First-principles data

DFT-PBEsol run on YZrCu2Al2 [P-6m2, no. 187], fixed YZrCu2Ga2 cell finished: density of states within about 0.2 eV of the Fermi energy = 0.824 states/eV per atom
HSE06+D3(BJ) run on ZrTe2 (zirconium(IV) telluride) [R-3m, no. 166], +0.5% isotropic strain within the (0001) plane finished: density of states within about 0.2 eV of the Fermi energy = 0.194 states/eV per atom, ⟨v_F⟩ = 5.704 10⁵ m/s, energy relative to the unstrained structure = 0.288 meV atom⁻¹, mean biaxial stress (tension positive) = 0.446 GPa
DFT-r2SCAN run on LaPtO4 [P-1], on the lattice of LaNiO4 (remark: doubtful: the cells may be in different spin or electronic states, so their differences needn't come from the stated change) finished: density of states within about 0.2 eV of the Fermi energy = 0.703 states/eV per atom
HISS run on Pd2InCu3 [P4/mmm], on the lattice of Pd2AgCu3 finished: density of states within about 0.2 eV of the Fermi energy = 0.212 states/eV per atom
DFT-HSE06 run on Au5Ni [P4/mmm, no. 123] finished: density of states within about 0.2 eV of the Fermi energy = 0.276 states/eV per atom
vdW-DF run on HfInSeS [R3m, no. 160] finished: density of states within about 0.2 eV of the Fermi energy = 0.447 states/eV per atom, ⟨v_F⟩ = 4.942 10⁵ m/s
DFT-HSE06 run on Nb2PtAu [P4/mmm], on the lattice of Nb2PtNi (remark: doubtful) finished: density of states within about 0.2 eV of the Fermi energy = 0.379 states/eV per atom, ⟨v_F⟩ = 5.835 10⁵ m/s
DFT-r2SCAN run on Cr3Co4Ge2 [P-3m1] finished: density of states within about 0.2 eV of the Fermi energy = 0.614 states/eV per atom, spin polarisation in the vicinity of the Fermi level = 35.59 %, largest atomic spin magnetic moment = 2.547 Bohr magnetons